Simulation summary

[r2SCAN+SOC] tetragonal MgLaAgSi2(100) surface (space group I-4m2, #119), 6.4 Å thin film (remark: doubtful): density of states within about 0.2 eV of the Fermi energy = 0.556 states/eV per atom